Compound, Space group, Functional, Plasma energy ħω_p [eV], Root-mean-square Fermi velocity [×10⁵ m/s], Bulk resistivity × electron mean free path [×10⁻¹⁶ Ω m²], Smallest intraband plasma frequency [eV], Largest intraband plasma frequency [eV], ρ_0λ along the best axis [×10⁻¹⁶ Ω m²]
YScPt2Ga2, P-3m1, DFT (r2SCAN), 4.90, 6.10, 13.0, 4.68, 5.32, 10.2
As2BaPt, Cmcm, DFT (r2SCAN), 3.87, 6.58, 22.8, 2.26, 4.53, 16.7
Co2PtTi3, P4/mmm, DFT (r2SCAN), 4.02, 3.12, 10.5, 2.73, 4.53, 8.42
Ba4NiRh2Zn, P-6m2, r²SCAN+rVV10, 1.40, 2.73, 74.5, 0.40, 1.69, 51.5
CuPt3Y2, P6_3/mmc, DFT (r2SCAN), 3.27, 4.36, 21.7, 2.74, 4.13, 13.6
CuGe2Nb, P4/nmm, DFT (r2SCAN), 1.88, 2.75, 45.6, 1.76, 1.93, 42.1
CaPtSc, Pnma, DFT (r2SCAN), 2.28, 2.31, 23.9, 1.92, 2.46, 21.3
AuRu2Ti3, P4/mmm, DFT (r2SCAN), 4.02, 3.66, 12.2, 3.31, 4.33, 10.9
Ta5Mn4Ru, P4/mmm, DFT (r2SCAN), 4.07, 5.83, 17.9, 3.41, 4.37, 15.4
C3Nb2Ti2, C2/m, DFT (r2SCAN), 3.23, 3.88, 20.0, 2.59, 3.90, 14.6
AcGe2Ir3, P6/mmm, DFT (r2SCAN), 4.67, 8.04, 19.6, 2.92, 6.96, 9.72
GaSb6Zr10, P-31m, DFT (r2SCAN), 2.42, 3.16, 30.0, 1.76, 3.37, 16.8